Calculated properties

According to r2SCAN on HSE06 geometries, the N$_{\mathrm{O}}$–Zn$_{\mathrm{In}}$ complex in cubic In$_{2}$O$_{3}$ (charge +3, spin 1/2, on the In site with 6 O at a mean 2.19 Å, about C1 symmetry, nucleus: In with 6 O at 2.11 to 2.36 Å, 3.43 Å from the atom with the most spin) has a quadrupole coupling eQVzz/h of ¹¹⁵In of 244 MHz and a net spin on the atom (in its Voronoi cell) of 0.006 electrons.